* a-SiO2 with 4.1 surface OH sites per nm², band of the skeletal bend at CH bonded to two C (the 2nd highest in wavenumber of 3 such; one mode per cell) at the reacting site after the step O-H* + SiPh(OMe)3 → O-SiPh(OMe)2* + MeOH, cell area 1.5 nm²: r2SCAN+rVV10 (remark: one small patch, and a learned potential made the glass; the product may have lower forms) proportion of the band due to the named motion 70 %
* Si(001)-(2×1) slab with the remaining surface sites passivated by hydrogen, band of the rock of SiH3 bonded to Si (2 modes per cell) at the reacting site after the step Si2H6(g) → Si2H5* + H* (at the two atoms of one dimer (bare Si and bare Ge)), cell area 2.4 nm²: r2SCAN+rVV10 (remark: the product may have lower forms) proportion of the band due to the named motion 65 %
* β-Si3N4(0001) with 6.0 NH2 and 6.0 NH per nm², band of the antisymmetric Mo-F stretch of F bonded to Mo (mixed with the wag of NH2 bonded to Si; motion of the slab's own bonds; 5 modes per cell) at the reacting site before the step N-MoF5* + NH3 → N-MoF4(NH2)* + HF (earlier: MoF6 binds at N-H and loses F as HF; one surface proton had also moved), 1.5 nm² cell: r2SCAN+rVV10 (remark: less sure, as it couples to atoms that were held) proportion of the band due to the named motion 42 %
* Ge(100)-(2×1), with one OH and one H on each dimer, and every OH on the same side of the row, band of the rock of CH3 bonded to C (mixed with the rock of CH3 bonded to N; the highest in wavenumber of 3 such; 4 modes per cell) at the reacting site after the step O-H* + Hf(NEtMe)4 → O-Hf(NEtMe)3* + HNEtMe, 1.3 nm² cell: r2SCAN+rVV10 (remark: the product may have lower forms) proportion of the band due to the named motion 38 %